1. Si2SO3 in P1, P1 order with 42% unlike pairs: HSE06 relative energy taking the C2 atomic ordering with 54% unlike-species pairs as zero 10.85 meV per atom